Simulation summary

We ran PBEsol on kesterite Cu$_2$ZnGeTe$_4$ (ε$_{biax}$ = +1% in the (110) plane) and found that its lowest ω$_{opt}$(Γ) (< 0 if imaginary) is 54.38 cm^-1.
When RbAlPH (space group No. 186) is calculated with LDA, the lowest ω$_{opt}$(Γ) (< 0 if imaginary) is 66.70 cm^-1.
When Ti$_3$Ir$_2$NiAl$_3$ intermetallic (space group No. 189) (ε$_{biax}$ = +3% in the (0001) plane) is calculated with HSE06, the lowest ω$_{opt}$(Γ) (< 0 if imaginary) is 95.99 cm^-1.
When Cr$_2$InGaO$_6$ (chromium indium gallium oxide) (space group No. 6) (constrained to the Mo$_2$InGaO$_6$ lattice) is calculated with r2SCAN (remark: doubtful: the cells may differ in a second way, such as a distortion that only some of them made, so their differences needn't come from the stated change), the lowest ω$_{opt}$(Γ) (< 0 if imaginary) is 67.86 cm^-1.
We ran r2SCAN+D3(BJ) on Sn2S3Te (space group P-3m1) (-0.5% biaxial strain in the (0001) plane) and found that its lowest ω$_{opt}$(Γ) (< 0 if imaginary) is 65.11 cm^-1.
When SiAsS (space group P-1) (+2.4% uniaxial strain along [100]) is calculated with rev-vdW-DF2, the lowest ω$_{opt}$(Γ) (< 0 if imaginary) is 105.5 cm^-1.
When Hf$_2$TiSe$_3$Te$_3$ (space group No. 156) (pressurized to 0.5 GPa) is calculated with rVV10, the lowest ω$_{opt}$(Γ) (< 0 if imaginary) is 19.67 cm^-1.
We ran rVV10 on Ge$_2$In$_2$STe$_4$ (space group No. 164) (constrained to the Sn$_2$In$_2$STe$_4$ lattice) and found that its lowest ω$_{opt}$(Γ) (< 0 if imaginary) is -131.5 cm^-1.
When In2BiSbSe4 (space group P2/m) (-0.8% biaxial strain in the (001) plane) is calculated with PET-OMAD-S (machine-learned potential), the lowest ω$_{opt}$(Γ) (< 0 if imaginary) is 43.64 cm^-1.
When SrB$_2$C$_2$ (space group No. 140) is calculated with PBEsol, the lowest ω$_{opt}$(Γ) (< 0 if imaginary) is 143.5 cm^-1, the directionally averaged lattice thermal conductivity κ$_L$ at 300 K is 31.52 W/m-K, the phonon thermal conductivity κ$_{ph}$ in the plane normal to c at 300 K is 41.29 W/m-K, the phonon thermal conductivity along the c-axis at 300 K is 11.97 W/m-K and the isotropic average of the lattice thermal conductivity tensor at 300 K in the absence of isotopic disorder is 34.43 W/m-K.
When LaNiAs (lanthanum nickel arsenide) (space group No. 109) is calculated with HSE06, the lowest ω$_{opt}$(Γ) (< 0 if imaginary) is 72.41 cm^-1.
When ScGaAlN$_3$ (scandium gallium aluminum nitride) (space group No. 107) is calculated with PBEsol, the lowest ω$_{opt}$(Γ) (< 0 if imaginary) is 140.5 cm^-1.
We ran HSE06 on Al$_2$In$_2$PAsSb$_2$ (space group No. 8) (uniaxially strained by -1.5% along [100], zero transverse strain) and found that its lowest ω$_{opt}$(Γ) (< 0 if imaginary) is 39.38 cm^-1.
When LaGaSe$_2$ (lanthanum gallium selenide) (space group No. 4) (under biaxial strain of +3% in the (001) plane, other dimensions fixed) is calculated with MACE-MPA-0 (machine-learned potential), the lowest ω$_{opt}$(Γ) (< 0 if imaginary) is 45.64 cm^-1.
We ran r2SCAN+D3(BJ)-ATM on Bi4O7 (space group P-1) and found that its lowest ω$_{opt}$(Γ) (< 0 if imaginary) is 53.64 cm^-1, its direction-averaged optical dielectric constant is 6.120 and its long-wavelength index of refraction (isotropic average) is 2.474.
We ran r2SCAN on MgHgSe$_2$ (magnesium mercury selenide) (space group No. 122) (uniaxially strained by +2% along [001], zero transverse strain) and found that its lowest ω$_{opt}$(Γ) (< 0 if imaginary) is 29.23 cm^-1.
We ran MACE-MPA-0 (machine-learned potential) on Nb5Ni (space group Cmmm) (+1% biaxial strain in the (001) plane) and found that its lowest ω$_{opt}$(Γ) (< 0 if imaginary) is 86.60 cm^-1.
We ran LDA on h-boron nitride (space group No. 194) (+1.5% uniaxial strain parallel to [1-100]) and found that its lowest ω$_{opt}$(Γ) (< 0 if imaginary) is 26.65 cm^-1.
When Mg2Ge2P3Sb (space group C2) is calculated with PBEsol, the lowest ω$_{opt}$(Γ) (< 0 if imaginary) is 72.50 cm^-1.
We ran r2SCAN on InSnSb (indium tin antimonide) (space group No. 186) (-1.2% uniaxial strain parallel to [0001]) and found that its lowest ω$_{opt}$(Γ) (< 0 if imaginary) is 47.02 cm^-1.
When sinoite (disilicon dinitride oxide) (ε$_{biax}$ = -1.6% in the (100) plane) is calculated with r2SCAN, the lowest ω$_{opt}$(Γ) (< 0 if imaginary) is 206.9 cm^-1, the directionally averaged lattice thermal conductivity κ$_L$ at 300 K is 99.74 W/m-K and the isotropic average of the lattice thermal conductivity tensor at 300 K in the absence of isotopic disorder is 101.4 W/m-K.
When Cr3PtN (space group Pm-3m) is calculated with optB88-vdW (remark: not the ground state; doubtful), the lowest ω$_{opt}$(Γ) (< 0 if imaginary) is -121.5 cm^-1.
We ran PBEsol on eta-AuSn$_4$ (space group No. 68) (ε$_{biax}$ = -0.8% in the (001) plane) and found that its lowest ω$_{opt}$(Γ) (< 0 if imaginary) is 30.73 cm^-1.
When Mg$_2$La$_2$Au$_2$Si$_3$Ge (space group No. 5) is calculated with PET-MAD-S 1.6 (machine-learned potential), the lowest ω$_{opt}$(Γ) (< 0 if imaginary) is 57.32 cm^-1.